Experiment gives Kr (solid, Fm-3m) an electron mass of 0.5 m_e (from Wannier series of methyl iodide impurity, impurity absorption spectra).
Q: What does r2SCAN+D3(BJ) give for krypton in Fm-3m?
A: The effective mass of electrons is 0.47 m_e.

Task: estimate the r2SCAN+rVV10 result for TiZr3O8 in P-43m (under 2.5 GPa pressure) (remark: doubtful).
Answer: hole effective mass m_h* harmonically averaged over directions 2.323 m_e

Task: estimate the DFT-r2SCAN result for BaPdCuGa in R3m.
Answer: bulk modulus B 57 GPa

Q: What does DFT-r2SCAN give for HfTa2Cu3Zn6 in Cmm2?
A: The N(E) within ~0.4 eV of E_F is 0.435 states/eV per atom.